Computed values

We ran diffusion Monte Carlo on cohesion (with LDA's fixed nodes) on Rb$_6$Ba$_{14}$P$_6$SI$_{14}$ (space group P$\bar{3}$) and found that its diffusion Monte Carlo cohesive energy is 3.54 eV atom⁻¹. We ran diffusion Monte Carlo on cohesion (with LDA's fixed nodes) on Sc2Zr4O8Se2S (space group P-3m1) and found that its diffusion Monte Carlo cohesive energy is 6.85 eV atom⁻¹.